Compound & System & Method & Remark & Integrated IR intensity of a single line as high as the loss peak, per cell [km/mol] \\
\hline
Si(001)-(2×1) surface terminated with hydrogen except at the reaction site & loss peak (mostly the Ge-H stretch of GeH2 bonded to two Si; the lower in wavenumber of 2 such) in the infrared difference spectrum (after less before, reacting groups only, field normal to the surface, 20 cm-1 line width) of the step Cl* + H* → HCl(g) (with both atoms from the first of two neighbouring top atoms that aren't dimerised (SiH-Cl and GeH-H); each site atom also has an outer H), 2.4 nm² surface cell & r2SCAN+rVV10 & not checked against measurements; this method's intensities are noisy on Si and Ge, and weak ones by twofold or more; the product may have lower forms & 4.2 \\
α-cristobalite SiO$_{2}$(101) surface with 4.9 single silanol groups per nm² & loss peak (mostly the O-H stretch of OH bonded to Si) in the infrared difference spectrum (after less before, reacting groups only, field normal to the surface, 20 cm-1 line width) of the step O-H* + Si(nPr)(OMe)3 → O-Si(nPr)(OMe)2* + MeOH, 1.6 nm² surface cell & r2SCAN+rVV10 & not checked against measurements; the product may have lower forms & 11 \\